1. intermetallic BaGa3Al4 (P4/mmm), calcium atom occupying a barium lattice site, 1 in 4: hybrid DFT (HSE06) DOS near EF (about ±0.4 eV) 0.222 states/eV per atom
2. Te3As4 (R-3m): r2SCAN+D3(BJ) (remark: doubtful) DOS near EF (about ±0.4 eV) 0.214 states/eV per atom